Simulation summary

1. CaGeF6 (R-3): r²SCAN κL along a at 300 K (BTE, r2SCAN) 1.58 W/m-K, κL along b at 300 K (r2SCAN, phonon BTE) 1.58 W/m-K, lattice thermal conductivity along the c axis at 300 K (BTE, r2SCAN) 2.01 W/m-K, Λ at κ_cum/κL = 0.5 (r2SCAN phonon BTE, 300 K) 5.6 nm, Tr(κL)/3 of the isotopically pure material at 300 K (BTE, r2SCAN functional) 1.72 W/m-K, r2SCAN BTE 4ph share of heat-carrying phonon scattering at T = 300 K 34.6 %
2. Nb7Mo2 (Immm): anisotropic Eliashberg theory in r2SCAN superconducting transition temperature from anisotropic Eliashberg theory in r2SCAN, including any correction for spin-orbit coupling 11.1 K
3. Ru3Co4(105) slab (I4/mmm): r²SCAN surface energy per unit area 2.38 J/m²
4. Ba2GaSn3 (P3m1), element: Ga: r2SCAN, harmonic 1D u_rms(Ga) at 298 K (r2SCAN) 0.149 Å
5. Ba3Mo2O8 (C2): r2SCAN+U bulk elastic modulus 58 GPa
6. Hf8Ni4N (Imma): r²SCAN ΔEf -0.61 eV atom⁻¹
7. beta-TaON, gap: HSE06, wavelength: 450, thickness: 500: r2SCAN+rVV10 with independent particles and HSE06's gap, at long wavelengths zero-frequency IPA refractive index n(0) 2.68, independent-particle birefringence Δn in the long-wavelength limit 0.200
8. CsAsF4 (P21), (001) surface: r²SCAN ionization energy 7.17 eV